First-principles data

We ran r2SCAN+rVV10 on NaBi2US6 in R3 and found that its E_above_hull is 52 meV per atom, its cohesive energy (E_coh) is 4.04 eV per atom, its density is 5.57 g cm⁻³ and its heat of formation with spin-orbit effects included is -0.911 eV per atom.